First-principles data

Task: estimate the r2SCAN meta-GGA result for a Ga atom (bonded to 4 O at 1.84 to 1.90 Å) (the higher in coupling of 2 such) in amorphous Ga2O3 (defect-free, quenched sample 4) (remark: such values missed their lab check; a learned potential made the glass; the sign means little, as η is near 1).
Answer: ⁷¹Ga NMR quadrupolar coupling parameter C_Q 15.1 MHz and asymmetry parameter η of the electric field gradient tensor 0.96

Task: estimate the r²SCAN ΔSCF on r²SCAN+rVV10 geometries result for an N atom (bonded to H, and to 3 Ru of the surface) of intact adsorbed NH on uncovered (0001) face of ruthenium (coverage 0.99 per nm²).
Answer: binding energy Eb of the nitrogen 1s level with respect to the Fermi energy after calibration to one experimental line 397.62 eV

Q: What does GGA-PBEsol give for LiRuIn2 (Fm-3m) (remark: not checked against measurements)?
A: The areal ballistic conductance for transport normal to the (001) plane is 0.776 ×10¹⁵ S/m², the areal ballistic conductance for transport normal to the (110) plane is 0.762 ×10¹⁵ S/m², the areal ballistic conductance for transport normal to the (111) plane is 0.751 ×10¹⁵ S/m² and the average Sharvin conductance per unit area over all plane orientations is 0.765 ×10¹⁵ S/m².

Q: What does PBE0-D3(BJ)/SMD//B3LYP-D4 give for the wet-etch step in which H2SO4 in water breaks the Ti-O bond of the TiO2 cluster model Ti(OH)3-OTi(OH)3 (3 further explicit waters, etchant at 1 mol/L, its parts already together, a path on which the metal first binds the new group) (remark: this method missed its lab check; a lower path may exist; the metal has fewer neighbors than in many solids, so may react far more easily than its film; the metal may hold too few waters; ωB97M-V's barriers on metals are below measured ones; forms with a further bridge, which can be much lower, were left out)?
A: The Gibbs free energy barrier at 25 °C (largest rise from the reactants or any preceding minimum) is 40.3 kJ/mol and the log10 of the per-bond transition state theory rate in s⁻¹ at 25 °C with 1 M preformed etchant complex is 5.7.

Task: estimate the LAK + Boltzmann transport with a constant relaxation time result for LaPt4Ge12 (Im-3) (r2SCAN structure) (remark: the same calculation in r2SCAN missed its lab check on Hall coefficients for a constant mean free path).
Answer: ordinary RH (295 K, B → 0) 1.57 ×10⁻¹⁰ m³/C

Q: What does HSE06 + Boltzmann transport with a constant relaxation time give for C14 Laves phase Na2Cs (r2SCAN structure) (remark: the same calculation in r2SCAN missed its lab check on Hall coefficients for a constant mean free path)?
A: The ordinary RH (B ∥ a, B → 0, 295 K) is -9.11 ×10⁻¹⁰ m³/C, the ordinary part of the weak-field Hall coefficient at 295 K for H//c (RH < 0 if electron-like) is 0.966 ×10⁻¹⁰ m³/C and the direction-averaged ordinary low-field Hall coefficient RH at 295 K (negative for electrons) is -5.75 ×10⁻¹⁰ m³/C.

Task: estimate the r²SCAN on r²SCAN+rVV10 geometries result for a surface Mo atom (bonded to 10 Mo, and to 2 C of the adsorbate; 0.1 Å above the adsorbate-free surface's top heavy atom) beside intact adsorbed 1,3-dimethylimidazol-2-ylidene on uncovered (110) face of molybdenum (coverage 0.89 per nm²).
Answer: Bader charge on Mo in the ground state 0.23 e and Mo Bader charge (core-hole state, incl. hole charge) -0.23 e

Task: estimate the HSE06 ΔSCF on r²SCAN geometries result for an In atom (neighbours O at 2.02, 2.11, 2.16, 2.20 and 2.47 Å; nearest metal In at 3.12 Å; 2.2 Å from the defect) at an O vacancy (charge +2; the missing O was bonded to 4 In; nearest metals In at 2.2 Å, In at 2.5 Å, In at 2.9 Å, In at 3.0 Å and In at 3.6 Å) in amorphous In2O3 (remark: not checked against measurements; a learned potential made the glass; without the cell's charged background, about 0.2 eV higher per unit of positive charge).
Answer: XPS chemical shift ΔEb of the In 3d level relative to its mean in the defect-free film 0.90 eV